Calculated properties

Calculations on MnTi3N4 (I4/mmm, tetragonal) with r²SCAN yield a ρ_calc of 5.57 g/cm³, an atomization energy per atom of 6.15 eV per atom and a DOS at EF of 0.39 per eV per atom.

With r²SCAN, we obtain for KNi3P2 (P-3m1, trigonal) a ρ_calc of 4.82 g/cm³, a formation energy ΔEcp relative to the most competing phases of 48 meV/atom, an atomization energy per atom of 4.10 eV per atom and a DOS at EF of 0.31 per eV per atom.